Computed values

| Crystal | Case | Theory | Remark | Result |
|---|---|---|---|---|
| SiO₂/GaN system (polar GaN orientations) | Ga dangling bond (backed by three N) with added Cl (charge +2; 0.1 Å into the amorphous SiO2 from the interface at the Ga face (0001) of GaN; nearest its centre are Cl at 1.3 Å, Ga at 1.3 Å and N at 2.1 Å) in a stack | PBEsol on HSE06 geometries | atoms' shifts narrowly missed their lab check; one small model of the interface; the passivant doesn't stay bonded at the defect; the defect has rebonded away from its first site | defect-induced Ga 2p core-level binding-energy shift without final-state effects, for an individual atom 1.3 Å from the defect centre 2.17 eV; defect-induced N 1s core-level binding-energy shift without final-state effects, for an individual atom 2.1 Å from the defect centre 1.46 eV; defect-induced O 1s core-level binding-energy shift without final-state effects, for an individual atom 2.2 Å from the defect centre 4.14 eV; defect-induced N 1s core-level binding-energy shift without final-state effects, for an individual atom 2.4 Å from the defect centre 1.48 eV; defect-induced O 1s core-level binding-energy shift without final-state effects, for an individual atom 2.5 Å from the defect centre 0.86 eV; defect-induced Ga 2p core-level binding-energy shift without final-state effects, for an individual atom 2.7 Å from the defect centre 1.17 eV |
| Al₂O₃/GaN(0001) stack | O vacancy with added 2 F (charge 0; 0.7 Å into the amorphous Al2O3 from the interface at the Ga face (0001) of GaN; nearest its centre are F at 0.9 Å, F at 1.4 Å and Ga at 1.8 Å) in a stack | PBEsol on HSE06 geometries | atoms' shifts narrowly missed their lab check; one small model of the interface; the glass has partly ordered | defect-induced Ga 2p core-level binding-energy shift without final-state effects, for an individual atom 1.8 Å from the defect centre 0.35 eV; defect-induced Al 2p core-level binding-energy shift without final-state effects, for an individual atom 2.1 Å from the defect centre 0.44 eV; defect-induced Al 2p core-level binding-energy shift without final-state effects, for an individual atom 2.4 Å from the defect centre 0.11 eV; initial-state O 1s core-level shift (CLS) in binding energy due to the defect for a single atom at 2.6 Å from its centre (lower in value of 2 inequivalent sites there) -0.40 eV; initial-state contribution to the defect-induced O 1s binding-energy shift ΔEB of an individual atom 2.6 Å from the defect center (algebraically higher of 2 distinct shifts at that distance) 0.08 eV; defect-induced N 1s core-level binding-energy shift without final-state effects, for an individual atom 2.7 Å from the defect centre 0.09 eV |
| amorphous HfO₂ film on amorphous InGa₃Zn₂O₈ | Ga vacancy with added H (charge -2; 3.0 Å into the amorphous InGa3Zn2O8 from the interface; nearest its centre are H at 0.4 Å, O at 1.2 Å and O at 1.9 Å) in a stack | PBEsol on HSE06 geometries | atoms' shifts narrowly missed their lab check; one small model of the interface; includes a wider rearrangement of the stack; an unsure alignment | defect-induced initial-state Ga 2p binding-energy shift averaged over 2 atoms 3.3 Å from the defect center -0.48 eV; defect-induced O 1s core-level binding-energy shift without final-state effects, for an individual atom 3.3 Å from the defect centre -0.17 eV; defect-induced O 1s core-level binding-energy shift without final-state effects, for an individual atom 3.5 Å from the defect centre -0.40 eV; defect-induced Hf 4f core-level binding-energy shift without final-state effects, for an individual atom 3.7 Å from the defect centre 0.07 eV; defect-induced Ga 2p core-level binding-energy shift without final-state effects, for an individual atom 3.9 Å from the defect centre -0.09 eV |
| Al2O3 on Al0.25Ga0.75N(0001) | N vacancy (charge 0; spin moment 1 μB; 4.0 Å into the Al0.25Ga0.75N from the interface at the Ga face (0001) of Al0.25Ga0.75N; nearest its centre are Ga at 1.9 Å, Al at 1.9 Å and Ga at 2.0 Å) in a stack | PBEsol on HSE06 geometries | atoms' shifts narrowly missed their lab check; one small model of the interface; the glass has partly ordered | defect-induced Ga 2p core-level binding-energy shift without final-state effects, for an individual atom 1.9 Å from the defect centre 0.18 eV; defect-induced Al 2p core-level binding-energy shift without final-state effects, for an individual atom 1.9 Å from the defect centre 0.66 eV; defect-induced Ga 2p core-level binding-energy shift without final-state effects, for an individual atom 2.0 Å from the defect centre 0.05 eV; defect-induced Al 2p core-level binding-energy shift without final-state effects, for an individual atom 2.0 Å from the defect centre 0.54 eV; defect-induced N 1s core-level binding-energy shift without final-state effects, for an individual atom 3.0 Å from the defect centre 0.23 eV; initial-state N 1s chemical shift caused by the defect, mean over 2 atoms at d = 3.1 Å from the defect's centre, the 3rd highest of 3 groups there 0.06 eV |
| amorphous Al₂O₃ film on amorphous InGaZnO₄ | O vacancy with added S (charge +6; 0.9 Å into the amorphous InGaZnO4 from the interface; nearest its centre are S at 0.0 Å, O at 1.5 Å and O at 1.5 Å) in a stack | PBEsol on HSE06 geometries | atoms' shifts narrowly missed their lab check; one small model of the interface; includes a wider rearrangement of the stack; an unsure alignment; atoms move off their sites | defect-induced Ga 2p core-level binding-energy shift without final-state effects, for an individual atom 3.1 Å from the defect centre 1.20 eV; defect-induced O 1s core-level binding-energy shift without final-state effects, for an individual atom 3.2 Å from the defect centre 1.10 eV; defect-induced chemical shift of the oxygen 1s binding energy (initial state, one atom, 3rd highest value among 3 environments at 3.4 Å from the defect centre) 0.46 eV; defect-induced O 1s BE shift without final-state effects (one atom 3.4 Å from the defect center, 2nd highest signed value of the 3 site types there) 0.77 eV; initial-state O 1s BE shift due to the defect for the atom with the highest of 3 distinct values 3.4 Å from its center 1.16 eV; initial-state O 1s core-level shift (CLS) in binding energy due to the defect for a single atom at 3.5 Å from its centre (lower in value of 2 inequivalent sites there) 0.60 eV |
| amorphous SiO2 on amorphous InGaZnO4 | O vacancy with added F (charge +1; 6.4 Å into the amorphous InGaZnO4 from the interface; nearest its centre are F at 0.0 Å, Ga at 1.9 Å and In at 2.2 Å) in a stack | PBEsol on HSE06 geometries | atoms' shifts narrowly missed their lab check; one small model of the interface | defect-induced Ga 2p core-level binding-energy shift without final-state effects, for an individual atom 1.9 Å from the defect centre 0.70 eV; defect-induced In 3d core-level binding-energy shift without final-state effects, for an individual atom 2.2 Å from the defect centre 0.51 eV; defect-induced Zn 2p core-level binding-energy shift without final-state effects, for an individual atom 2.6 Å from the defect centre 0.58 eV; initial-state O 1s core-level shift (CLS) in binding energy due to the defect for a single atom at 2.8 Å from its centre (lower in value of 2 inequivalent sites there) 0.39 eV; initial-state contribution to the defect-induced O 1s binding-energy shift ΔEB of an individual atom 2.8 Å from the defect center (algebraically higher of 2 distinct shifts at that distance) 0.64 eV; defect-induced chemical shift of the oxygen 1s binding energy (initial state, one atom, 3rd highest value among 3 environments at 2.9 Å from the defect centre) 0.17 eV |